Calculated properties

PBEsol predicts that Si: silicon with 2 O and 1 S added, and 1 Si removed, in charge state +2, structure ae7efd has a net change in energy since the start of -0.10 eV.